DFT results

When WVTi₂N₂ (space group P4mm) (with the lattice vectors of Ti₂TaWN₂) is calculated with DFT (PBEsol), the DOS within ~0.2 eV of EF is 0.712 states/eV per atom, the free-carrier plasma energy averaged over all directions is 4.460 eV, the intraband plasma frequency ωp (E ∥ ab) is 5.260 eV, the Drude plasma energy ħω_p along the c axis is 2.088 eV, the orientation-averaged ρλ product is 9.768 10⁻¹⁶ Ω m² and the resistivity–mean free path product in the basal plane is 7.276 10⁻¹⁶ Ω m².

When In5Al2As7 (space group R3m) is calculated with DFT (PBEsol), the formation energy per atom is -0.24 eV per atom.

We ran PBEsol on HSE06 bands + SOC on B₂NP (space group Pmc2₁) (biaxially strained by -2.4% in the (100) plane) (remark: doubtful) and found that its orientation-averaged electron mobility at room temperature is 721.9 cm² V⁻¹ s⁻¹, its electron mobility μn (avg. in strained plane, T = 300 K) is 312.3 cm² V⁻¹ s⁻¹, its mobility of electrons along the normal to the strained plane at room temperature is 1541 cm² V⁻¹ s⁻¹, its directionally averaged hole mobility at room temperature is 927.7 cm² V⁻¹ s⁻¹, its μh (strain-plane average, 300 K) is 467.2 cm² V⁻¹ s⁻¹ and its component of the hole mobility tensor normal to the strained plane at room temperature is 1849 cm² V⁻¹ s⁻¹.

When MgMnCo4Au2N2 (space group I4/mmm) is calculated with r2SCAN meta-GGA, the DOS within ~0.2 eV of EF is 0.470 states/eV per atom, the spin polarisation in the vicinity of the Fermi level is -60.69 % and the largest local magnetic moment (spin contribution) is 3.068 μB.

When Zn₄NiCuPd₆ (space group I4/mmm) is calculated with DFT (PBEsol), the formation energy per atom is -0.41 eV per atom.

We ran HSE06 hybrid DFT on ZnPd₆Nb (space group P4/mmm) (remark: doubtful: it includes the strain energy of another functional's geometry) and found that its formation energy per atom is -0.58 eV per atom.

When Cd₃Mg₃Se₂Te₄ (space group P3m1) (biaxially strained by -0.5% in the (0001) plane) is calculated with DFT-LDA, the strain energy per atom is 0.378 meV per atom and the mean in-plane stress σ∥ (positive = tensile) is -0.386 GPa.

When SrLa2Zn3 (space group P4/mmm) (on the lattice of CaLa2Zn3) is calculated with DFT (PBEsol), the ρλ product along [001] is 22.80 10⁻¹⁶ Ω m².

When RuIrLa₄Ca₄ (space group I4/mmm) is calculated with PET-OMAD-S (machine-learned potential), the modulus of rigidity (Hill average) is 13.30 GPa, the E_Hill is 35.79 GPa, the maximum zone-centre phonon frequency ω_max of the modelled cell is 208.9 cm-1, the Hill-averaged Poisson ratio is 0.346, the aggregate compressional wave velocity VP is 3.439 km s⁻¹ and the transverse sound velocity vt of the polycrystalline aggregate is 1.670 km s⁻¹.

We ran AK13 on Ag₂MgSiS₄ (space group I-4) and found that its average electron effective mass is 0.40 m0.

We ran HSE06 hybrid DFT on PtLaSbO₆ (space group P312) (biaxially strained by -0.8% in the (0001) plane) and found that its theoretical minimum direct energy gap is 4.333 eV.

We ran r²SCAN+D4 on TlK₂AsCl₆ (space group R3) and found that its average volume per atom is 30.9 Å³ per atom.

When Cu₃K₃P₂ (space group R-3m) (1 GPa) is calculated with r2SCAN meta-GGA, the frequency of the lowest Γ-point optical mode (negative values denote imaginary frequencies) is 86.88 cm-1.

When Cu₂ScLaO₂Te₂ (space group P4mm) is calculated with DFT (PBEsol), the formation energy per atom is -1.77 eV per atom.

We ran HSE06 hybrid DFT on PdTl2F6 (space group Fm-3m) and found that its theoretical E_gap is 2.98 eV.

We ran HSE06 hybrid DFT on Cd4SnGeO8 (space group C2/m) and found that its theoretical minimum direct energy gap is 1.879 eV.

We ran PET-OMat-S (machine-learned potential) on ordered Hf₀.₇₅Zr₀.₂₅ (space group P-6m2) and found that its K0 is 102 GPa.

We ran PET-OMat-S (machine-learned potential) on CoRh₃ (space group Pm-3m) and found that its formation energy per atom is 0.05 eV per atom.

We ran rVV10 on SiTe2 (space group Ibam) (at 6 GPa) and found that its theoretical E_gap is 0.00 eV.

When Pb₂Pt (space group Fm-3m) (with the lattice vectors of PtIn₂) is calculated with LDA+SOC, the DOS within ~0.2 eV of EF is 0.406 states/eV per atom and the mean Fermi speed is 8.069 10⁵ m/s.

We ran evGW0@PBEsol on InScO3 (space group R3c) and found that its theoretical E_gap is 4.40 eV.

When LaGa2Al2 (space group Fmmm) is calculated with rev-vdW-DF2, the theoretical E_gap is 0.00 eV.

We ran PET-OMat-S (machine-learned potential) on SrRuIrSi2 (space group I-4m2) (remark: without LO-TO splitting) and found that its highest phonon wavenumber at q = 0 (without LO–TO splitting) is 374 cm-1.

When Sn₄Ag (space group Ccce) is calculated with DFT (PBEsol), the DOS within ~0.4 eV of EF is 0.447 states/eV per atom and the maximum zone-centre phonon frequency ω_max of the modelled cell is 149.0 cm-1.